* alpha-Al₂O₃ (R-3c), Si–vacancy complex (Si_Al–v_O), charge -2, spin 1/2, about C1 symmetry, nucleus: O with 4 Al at 1.87 to 1.94 Å, 3.36 Å from the atom with the most spin: HSE (remark: the sign means little, as η is near 1) nuclear quadrupole coupling constant of ¹⁷O 2.28 MHz, η_EFG 0.90
* alpha-quartz O₂Si, F–F complex (Fᵢ–Fᵢ), charge -1, spin 1/2, about C1 symmetry, nucleus: O with 2 Si at 1.66 to 1.85 Å, with the most spin: r2SCAN on HSE06 geometries (remark: this charge is never the stable one; HSE06, which gave the structure, may spread the hole too far; the sign means little, as η is near 1) nuclear quadrupole coupling constant of ¹⁷O -7.12 MHz
* monoclinic HfO₂, N–Si complex (N_O–Si_Hf), charge 0, spin 1/2, on the O site with 4 Hf at a mean 2.20 Å, about C1 symmetry, nucleus: O with 1 Si at 1.65 Å and 2 Hf at 2.07 to 2.16 Å, 2.65 Å from the atom with the most spin: r2SCAN on HSE06 geometries (remark: this charge is never the stable one) nuclear quadrupole coupling constant of ¹⁷O -2.42 MHz, net spin within the atom's Voronoi cell 0.019 electrons